Within GFN1-xTB (tight binding), titanium dioxide-II (+0.5% strain applied along the [001] axis) (remark: doubtful) is found to have an electron effective mass m* of 4.02 m_e. When unstrained TiO2 (anatase, I41/amd) is measured, the electron mass is 1 m_e (single crystal). Within PET-OMat-S (machine-learned potential), orthorhombic InGa3As2Sb2 (space group #38) is found to have an atomic volume of 28.4 Å³ per atom.